{"compound": "4H-SiC", "space_group": "P63mc, No. 186", "system": "vacancy–N defect pair (VC–NC), hk configuration on C sites, total magnetic moment 1 μ_B for q = 0 and 0 μ_B for q = -1", "method": "r2SCAN", "remark": "this method missed its lab check", "acceptor level (0/-1) above E_v [eV]": 1.73, "acceptor level (0/-1) below E_c [eV]": 0.88}